crystal, space group, case, functional, volume [A^3/atom]
ordered PbZr₀.₅Hf₀.₅O₃, R3m, -0.8% uniaxial strain parallel to [0001], GGA-PBE, 14.8